First-principles data

## Er2Ru3Si5 (space group Ibam)
r2SCAN results
plasma frequency ωp: 1.59 eV
square root of the mean-square Fermi velocity: 3.50 ×10⁵ m/s
bulk resistivity × electron mean free path: 72.2 ×10⁻¹⁶ Ω m²
lowest Drude plasma frequency: 1.01 eV
plasma frequency along the direction where it is highest: 2.10 eV
ρλ along the most favorable axis: 45.5 ×10⁻¹⁶ Ω m²

## Ce2SiO4Se (space group Pbcm)
r²SCAN+U results
saturation magnetization: 0.18 T